Computed values

a-InGaZnO4 cooled at a rate of 3 × 10¹² K/s, O atom (bonded to 1 In and 2 Ga at 1.89 to 2.17 Å), defect-free, quenched sample 3 by r2SCAN with semicore states (remark: such values missed their lab check; a learned potential made the glass) → C_Q(¹⁷O) 5.15 MHz